Calculated properties

Calculations on trigonal ZnIr2Sn2 in P-3m1, trigonal with LDA yield a density of states within about 0.2 eV of the Fermi energy of 0.432 states/eV per atom.
Calculations on the (001) surface of Sc3Zr2Co2 in C2/m (14.9 Å film) with HSE06 yield a density of states within about 0.2 eV of the Fermi energy of 0.986 states/eV per atom.
With r2SCAN, we obtain for a (001)-oriented surface of tetragonal WRh4Pt4 in I4/mmm, tetragonal (5.8 Å thin film) a density of states within about 0.2 eV of the Fermi energy of 1.120 states/eV per atom.
With r2SCAN, we obtain for the (10-10) surface of La6Co2Ni in P-31m (11.9 Å film) a density of states within about 0.2 eV of the Fermi energy of 1.075 states/eV per atom.
With BEEF-vdW, we obtain for a (10-10)-oriented surface of rhombohedral CoCuSn6 in R-3, rhombohedral (5.3 Å thin film) a density of states within about 0.2 eV of the Fermi energy of 0.742 states/eV per atom.
With mBEEF, we obtain for a slab model of the (010) surface of Sr2Ag2Ge (with a thickness of about 12 Å, orientation given in the ordered crystal's own axes) a density of states within about 0.2 eV of the Fermi energy of 0.407 states/eV per atom.
Calculations on tetragonal WRhPt in I4mm, tetragonal with PBEsol yield a density of states within about 0.2 eV of the Fermi energy of 0.730 states/eV per atom and a Fermi velocity averaged over the Fermi surface of 5.146 10⁵ m/s.
With HSEsol, we obtain for rhombohedral La2Sc3 in R-3m, rhombohedral a density of states within about 0.2 eV of the Fermi energy of 0.883 states/eV per atom.
Calculations on the (100) surface of YPd5Al2 in I4/mmm (8.2 Å film) with PBEsol (remark: doubtful) yield a density of states within about 0.2 eV of the Fermi energy of 0.407 states/eV per atom.
With PBEsol, we obtain for a (11-20)-oriented surface of rhombohedral SrNiSi2 in R3m, rhombohedral (7.8 Å thin film) a density of states within about 0.2 eV of the Fermi energy of 0.530 states/eV per atom.
Calculations on the (11-20) surface of Hf2S in P63/mmc (8.4 Å film) with HSE06 yield a density of states within about 0.2 eV of the Fermi energy of 0.416 states/eV per atom.
With r2SCAN+SOC, we obtain for the (010) surface of BaSbAs in P21/m (4.3 Å film) a density of states within about 0.2 eV of the Fermi energy of 1.093 states/eV per atom.
Calculations on a (101)-oriented surface of tetragonal Nb3Si2 in P4/mbm, tetragonal (10.8 Å thin film) with PBEsol yield a density of states within about 0.2 eV of the Fermi energy of 0.599 states/eV per atom.
With vdW-DF3-opt2, we obtain for a (110)-oriented surface of tetragonal Y4AgZn in P4/mmm, tetragonal (12.5 Å thin film) a density of states within about 0.2 eV of the Fermi energy of 1.432 states/eV per atom.
Calculations on the (110) surface of TiIrCoAl in P4mm (4.3 Å film) with HSE03 yield a density of states within about 0.2 eV of the Fermi energy of 0.584 states/eV per atom.
Calculations on a (010)-oriented surface of monoclinic Ca3Ag2Ge4 in C2/m, monoclinic (4.4 Å thin film) with r2SCAN yield a density of states within about 0.2 eV of the Fermi energy of 0.543 states/eV per atom.
Calculations on tetragonal MnFe2Ni in I4/mmm, tetragonal with PBEsol (remark: doubtful) yield a density of states within about 0.2 eV of the Fermi energy of 0.948 states/eV per atom, a Fermi velocity averaged over the Fermi surface of 2.644 10⁵ m/s, a spin polarization ratio near the Fermi energy of -27.14 %, a polycrystalline shear modulus in the Voigt-Reuss-Hill approximation of 125.6 GPa, a Young's modulus E in the Hill approximation of 310.5 GPa and a second-order elastic constant C11 of 307.9 GPa.
With HSE06, we obtain for a (11-20)-oriented surface of hexagonal Hf4C2AsS in P-6m2, hexagonal (5.0 Å thin film) a density of states within about 0.2 eV of the Fermi energy of 0.320 states/eV per atom.
With HSE06, we obtain for ZrNi5B2 in Immm a density of states within about 0.2 eV of the Fermi energy of 0.273 states/eV per atom.
With r2SCAN, we obtain for a (100)-oriented surface of tetragonal FeRh2Sn in I4/mmm, tetragonal (4.1 Å thin film) a density of states within about 0.2 eV of the Fermi energy of 0.914 states/eV per atom, a spin polarization ratio near the Fermi energy of -52.32 % and a largest local spin magnetic moment μ_spin of 3.490 μ_B.
With LDA, we obtain for a (10-10)-oriented surface of rhombohedral Mg4NiAu2 in R-3m, rhombohedral (3.9 Å thin film) a density of states within about 0.2 eV of the Fermi energy of 0.459 states/eV per atom.
Calculations on a sheet of HfTaSSe3 in Pm (2 layers) with rev-vdW-DF2 yield a density of states within about 0.2 eV of the Fermi energy of 0.361 states/eV per atom.
Calculations on rhombohedral LaHfAs2 in R-3m, rhombohedral with sX-LDA yield a density of states within about 0.2 eV of the Fermi energy of 0.364 states/eV per atom and a Fermi velocity averaged over the Fermi surface of 6.887 10⁵ m/s.
With TM, we obtain for a (111)-oriented surface of cubic TaH2 in Fm-3m, cubic (10.4 Å thin film) a density of states within about 0.2 eV of the Fermi energy of 0.458 states/eV per atom.
Calculations on a slab model of the (101) surface of V5W4Ru (approx. thickness: 9 Å, orientation: {510} (parent cubic basis), substitution: Nb for outermost V) with LDA yield a density of states within about 0.2 eV of the Fermi energy of 0.953 states/eV per atom.
With N12, we obtain for monoclinic NbMo2Se4Te2 in Cm, monoclinic a density of states within about 0.2 eV of the Fermi energy of 0.540 states/eV per atom.
With WC, we obtain for Au2AgZn in P4/mmm a density of states within about 0.2 eV of the Fermi energy of 0.265 states/eV per atom and a Fermi velocity averaged over the Fermi surface of 10.86 10⁵ m/s.
With r2SCAN, we obtain for a (001)-oriented surface of tetragonal Co4Ni5 in I4/mmm, tetragonal (6.9 Å thin film) a density of states within about 0.2 eV of the Fermi energy of 0.994 states/eV per atom, a spin polarization ratio near the Fermi energy of -71.99 % and a largest local spin magnetic moment μ_spin of 2.096 μ_B.
Calculations on a (10-10)-oriented surface of hexagonal Ti6Bi2P in P-62m, hexagonal (6.3 Å thin film) with AM05 yield a density of states within about 0.2 eV of the Fermi energy of 1.195 states/eV per atom.
Calculations on the (111) surface of Ni in Fm-3m (6.0 Å film) with r2SCAN yield a density of states within about 0.2 eV of the Fermi energy of 0.968 states/eV per atom, a spin polarization ratio near the Fermi energy of -70.77 % and a largest local spin magnetic moment μ_spin of 0.888 μ_B.
With PBEsol, we obtain for a (11-20)-oriented surface of rhombohedral YNi2In in R-3m, rhombohedral (6.6 Å thin film) a density of states within about 0.2 eV of the Fermi energy of 0.756 states/eV per atom.
Calculations on PtBi2Se in R-3m with r2SCAN+SOC yield a density of states within about 0.2 eV of the Fermi energy of 0.476 states/eV per atom and a Fermi velocity averaged over the Fermi surface of 8.074 10⁵ m/s.